a-InGaZnO4 obtained at a quenching rate of 270 K ps⁻¹, Zn atom (neighbours O at 1.90, 2.03 and 2.09 Å; H at 1.60 Å; nearest metal Zn at 2.60 Å; 1.6 Å from the defect) at an O vacancy holding one H (charge -1; as H on metal; the missing O was bonded to 1 In, 1 Ga and 2 Zn; nearest metals Zn at 1.8 Å, In at 2.0 Å, Ga at 2.2 Å, Zn at 2.3 Å and In at 3.4 Å) / LAK on r2SCAN geometries (remark: such values missed their lab check; a learned potential made the glass; it may ionize in a larger cell; metals trap two of the electrons, and in HSE06 such forms are almost never as stable as charge +1; includes a lasting rearrangement of the glass; the sign means little, as η is near 1) / C_Q (e²qQ/h) of ⁶⁷Zn: -34.6 MHz / quadrupole asymmetry parameter η: 0.94